[ωB97M-V//r²SCAN+rVV10] amorphous SiO2 with 4.1 OH per nm², reaction O-H* + TiCl4 → O-TiCl3* + HCl at a full inhibitor layer of acetic acid (bound by AcOH + OH* → C2H3O2* + H2O; 3.4 per nm²), 1.45 nm² cell (remark: not checked against measurements; one patch of a glass that a learned potential made; the slab has a lower form): transition-state energy relative to the separated reactants = 0.55 eV, reaction barrier from the adsorbed state = 1.42 eV, final-state energy with products adsorbed, relative to reactants at infinite separation = -0.13 eV, energy of the separated products relative to the separated reactants = 0.02 eV
[r²SCAN+rVV10] clean Ru(0001), reaction Ru(tmm)(CO)3 → C7H5O3Ru* + H* (by C-H scission; Ru(tmm)(CO)3 = tricarbonyl(trimethylenemethane)ruthenium) at a full inhibitor layer of methanesulfonic acid (bound by MeSO3H → CH3SO3* + ½ H2; 5.7 per nm²), 1.57 nm² periodic slab model (remark: not checked against measurements; a higher saddle may lie on the way; an inhibitor lifts off the surface, over an unknown barrier; includes a rearrangement of the surface; the inhibitors move aside, over an unknown barrier): transition-state energy relative to the separated reactants = 2.49 eV, reaction barrier from the adsorbed state = 2.90 eV, E_TS(inhibited) − E_TS(uninhibited), each at its best site = 6.12 eV